Computed values

## amorphous In-Zn-O with In:Zn = 1:3, O atom (bonded to 4 Zn; 2.60 Å from the defect) at an O vacancy holding one H (charge -1; as H on metal; the missing O was bonded to 1 In and 3 Zn; nearest metals Zn at 1.9 Å, Zn at 2.0 Å, Zn at 2.1 Å, In at 2.1 Å and Zn at 3.0 Å)
HSE06 on r2SCAN geometries results
remark: such values missed their lab check; a learned potential made the glass; it may ionize in a larger cell; metals trap two of the electrons, and in HSE06 such forms are almost never as stable as charge +1; the sign means little, as η is near 1
¹⁷O quadrupole coupling C_Q (eQV_zz/h): 1.88 MHz

## gas-phase DEA channel Se(CF3)2 + e⁻ → Se(CF3) + CF3⁻
r2SCAN-D4//ωB97X-D3(BJ) results
remark: not checked against measurements
Eth (thermochemical, 0 K): 1.07 eV

## monoclinic (P21/c) Hf0.5Zr0.5O2 with Gd on 6.25% of the cation sites, Ti on 3.12% of the cation sites and compensating vacancies on 1.56% of the O sites, stress-free, one quasi-random Zr15Hf14Gd2TiO63 cell
HSE06 on r2SCAN+rVV10 geometries results
remark: not checked against measurements; 4f levels left out
highest occupied level relative to that of the polar Pca2_1 phase, aligned at the anions: 0.01 eV
CBM relative to the polar Pca21 phase's CBM, anion-aligned: -0.02 eV

## Cu [#225], ledge along [1-12] on the (110)-oriented surface, non-reconstructed (7 5 -1) vicinal slab, 1 ML step height, 6.2 Å terrace width
PBEsol results
remark: the same calculation in r2SCAN+rVV10 missed its lab check
energy to form one repeat length of step edge: 172 meV
step formation energy β per unit length: 39.5 meV/Å

## H-MoSTe on MoSe2 (bilayer, AbA CaC, S-Mo-Te bottom to top), stacking written from the bottom layer up, anion sites capitalized, lattice mismatch fully accommodated by strain
optB86b-vdW results
remark: not checked against measurements
absolute VBM position (referenced to the vacuum above): -3.849 eV
conduction band minimum relative to the top vacuum level: -3.478 eV

## a-InGaZnO4 cooled at a rate of 270 × 10¹² K/s, 11 O atoms (those within 4 Å of the defect) at interstitial H (charge -1; as H on metal; nearest metals Zn at 1.6 Å, In at 2.1 Å, Ga at 2.3 Å, Ga at 2.9 Å and Ga at 3.0 Å)
r²SCAN results
remark: not checked against measurements; a learned potential made the glass; usually not the lowest form at this charge; without the cell's charged background, about 0.2 eV higher per unit of positive charge
average initial-state O 1s core-level binding energy shift relative to the same atoms in the defect-free structure: -0.17 eV

## CH3CH(CH3)O(ads) → CH3C(CH3)O(ads) + H(ads) on Al-terminated γ-TiAl(110)
RPBE//rev-vdW-DF2 results
activation barrier relative to the adsorbed reactant: 1.98 eV

## the aqueous cleavage of the Si-Ge bond of Si(GeH3)(OH)2-GeH3 (a cluster model of SiGe) by H3PO4, 3 further explicit waters, etchant at 1 mol/L, associative path
ωB97M-V/SMD//B3LYP-D4 results
remark: this method missed its lab check; ωB97M-V's barriers for Ge and SiGe are far above those from measured etch rates
activation free energy at 25 °C (largest rise from the reactants or any earlier minimum): 79.7 kJ/mol
common logarithm of the transition-state theory (TST) rate per bond per second in 1 molar etchant at 25 °C: -1.2
log10 k_Eyring (second order, per bond, k in L mol⁻¹ s⁻¹, dilute limit, 25 °C): -1.2

## the gas-phase dissociative electron attachment e⁻ + c-C3F6 → C3F5⁻ (SMILES F[C]1C(F)(F)C1(F)F) + F, parent molecule: hexafluorocyclopropane
r2SCAN-D4//ωB97X-D3(BJ) results
remark: not checked against measurements
Eth (thermochemical, 0 K): 2.19 eV

## reaction Mo(CH3NCH2)* → Mo* + CH3NCH2* on Si-terminated hexagonal MoSi2(10-11)
rev-vdW-DF2 results
remark: this method puts whole depositions too far uphill
reaction energy for separately adsorbed reactants and products: 0.15 eV

## atomic O adsorbed on Ru(0001) precovered with 1.3 dmbd per nm², 1.59 nm² cell, dmbd: 2,3-dimethylbutadiene
rev-vdW-DF2 results
remark: this method missed its lab check on clean surfaces
E_f (vs. H2O(g), H2(g)): -0.69 eV

## an isolated pair of neutral S and Mo atoms, lowest electronic state found
scalar-relativistic r2SCAN results
HOMO level at 1.1 Å separation: -3.26 eV
HOMO level at 1.2 Å separation: -3.76 eV
HOMO level at 1.3 Å separation: -3.19 eV
HOMO level at 1.4 Å separation: -4.27 eV
HOMO level at 1.5 Å separation: -4.35 eV
HOMO level at 1.6 Å separation: -4.40 eV

## amorphous In-Ga-Zn-O (In:Ga:Zn = 2:2:1), Zn atom (bonded to 4 O; to 3 O without the defect; 2.39 Å from the defect) at interstitial H (charge +1; as a hydroxyl; nearest metals Zn at 2.4 Å, In at 2.4 Å, Zn at 2.6 Å, Ga at 2.7 Å and Zn at 2.9 Å)
r²SCAN results
remark: not checked against measurements; a learned potential made the glass; without the cell's charged background, about 0.2 eV higher per unit of positive charge; with the core hole its sign may differ
initial-state Zn 1s core-level binding energy shift relative to the Zn average in the defect-free film: 0.38 eV
initial-state ΔBE(Zn 1s) vs. the same atom without the defect: -0.09 eV

## CHNC(CH3)NC* + O* -> CNC(CH3)NC* + OH* on Co (0001)
r2SCAN+rVV10//rev-vdW-DF2 results
remark: not checked against measurements
reaction energy for separately adsorbed reactants and products: -0.47 eV

## a-Si3N4 slab terminated by NH2 (4.3 nm⁻²) and NH (4.3 nm⁻²), reaction N-H* + SiMe2Cl2 → N-SiMe2Cl* + HCl (SiMe2Cl2 = dichlorodimethylsilane), A = 1.16 nm², P = 10 Pa
transition-state theory on ωB97M-V//r2SCAN+rVV10 results
remark: r2SCAN+rVV10 missed its lab check on sticking probabilities; its edge-sharing tetrahedra may be unusually reactive; one patch of a glass that a learned potential made; other bonds change too; the adsorbed by-product has given its proton to another atom; the slab has a lower form
log10 of the site-normalised net rate (s⁻¹) at 150 °C, parallel reactions not considered: -1.4
log10 of the site-normalised net rate (s⁻¹) at 250 °C, parallel reactions not considered: -1.3
log10 of the site-normalised net rate (s⁻¹) at 350 °C, parallel reactions not considered: -1.2
log10 of the site-normalised net rate (s⁻¹) at 450 °C, parallel reactions not considered: -1.1

## sulfur–tin neutral-atom pair in isolation, most stable electronic state found, E = 0 for the dissociated atoms
scalar-relativistic r2SCAN results
remark: not checked against measurements
interaction energy ΔE_int at 0.25 Å: 8461.9 eV
interaction energy ΔE_int at 0.3 Å: 5649.0 eV
interaction energy ΔE_int at 0.35 Å: 3888.3 eV
interaction energy ΔE_int at 0.4 Å: 2727.6 eV
interaction energy ΔE_int at 0.45 Å: 1971.9 eV
interaction energy ΔE_int at 0.5 Å: 1465.3 eV

## beta-Ga2O3 [#12], O vacancy, O site, CN = 4, charge state 0
r2SCAN + T-matrix results
remark: not checked against measurements; a lower structure may have been missed; this charge state may not be the stable one
resonance frequency for phonon scattering: 2.2 THz

## CHCCH on the Ni/Si-terminated (111) surface of NiSi
rev-vdW-DF2 results
shortest C–Si bond length between adsorbate and surface: 1.90 Å
shortest C–Ni bond length between adsorbate and surface: 2.06 Å
longest C-H bond length in the adsorbate: 1.10 Å
max. C-C bond length (adsorbate): 1.50 Å

## an isolated pair of neutral Ag and Bi atoms, lowest electronic state found, relative to the separate atoms
scalar-relativistic r2SCAN results
remark: not checked against measurements; lacks spin-orbit coupling, which matters here
interaction energy ΔE_int at 1.2 Å: 142.2 eV
interaction energy ΔE_int at 1.3 Å: 92.09 eV
interaction energy ΔE_int at 1.4 Å: 59.49 eV
interaction energy ΔE_int at 1.5 Å: 38.06 eV
interaction energy ΔE_int at 1.6 Å: 24.12 eV
interaction energy ΔE_int at 1.8 Å: 9.027 eV

## aqueous cleavage of the B-O bond of B(OH)2-OSi(OH)3 (a cluster model of borosilicate glass) by HO2⁻ (keeping its O-O bond), extra explicit waters: 3, etchant: 1 M, mechanism: associative
r2SCAN-D4/SMD//B3LYP-D4 results
remark: this method missed its lab check
free energy of the pre-reaction complex with respect to the isolated reactants at 25 °C: -20.2 kJ/mol
relative Gibbs energy of TS1 (B-O formation, 25 °C, separated reactants taken as zero): -2.3 kJ/mol
free energy of the adduct intermediate relative to the isolated reactants at 25 °C: -40.0 kJ/mol
Gibbs free energy of TS2 (B–O bond cleavage) relative to the separated reactants at 25 °C: 6.7 kJ/mol
free energy of the product complex with respect to the isolated reactants at 25 °C: -12.9 kJ/mol

## gaseous Ti(NMe2)(OH)2, name: (dimethylamido)dihydroxotitanium
ωB97X-D3(BJ) results
ZPVE: 2.922 eV

## Au [#225], manganese on the gold sublattice at the γus configuration for (111) slip by 1/6[11-2]
r²SCAN results
manganese Bader net charge at the nearest site to the fault plane: 1.11 e
shortest interatomic distance from Mn at the site adjacent to the fault plane (closest site): 2.813 Å
net atomic charge of Mn from Bader analysis, far from the fault: 1.11 e
shortest interatomic distance to Mn at a site far from the fault: 2.881 Å
V_rel (far from the fault): -1.8 Å3

## gas-phase reaction Re(CO)4 → Re(CO)3 + CO
a collision-limit estimate on ωB97M-V//PBE0-D3(BJ) results
remark: not checked against measurements
maximum possible log10 k∞ at 200 °C, k∞ in s⁻¹: -3.4
maximum possible log10 k∞ at 300 °C, k∞ in s⁻¹: 0.4
maximum possible log10 k∞ at 400 °C, k∞ in s⁻¹: 3.1

## the reaction CHNH2* → NH2* + CH* on Ni-terminated δ-Ni2Si(100) (axes b < a < c)
harmonic transition-state theory on r2SCAN+rVV10//rev-vdW-DF2 results
remark: the same calculation in rev-vdW-DF2 missed its lab check on barriers
log10 k_fwd (s⁻¹) at 200 °C: -1.7
log10 k_fwd (s⁻¹) at 300 °C: 0.9
log10 k_fwd (s⁻¹) at 400 °C: 2.8
log10 kb (s⁻¹ per site, unit coverages) at 300 °C: -3.1